Simulation summary

Li₂PbThBr₈ in P-1, #2 by r²SCAN+rVV10 => DOS effective mass md* of the conduction band 6.3 m₀, effective DOS Nc (T = 300 K) 4e+20 per cm³, splitting between the lowest and second-lowest conduction bands 0.05 eV, effective mass of a hole (m*h) 2.0 m₀, density of states effective mass of holes 2.3 m₀, hole effective density of states (Nv) at 300 K 8.5e+19 per cm³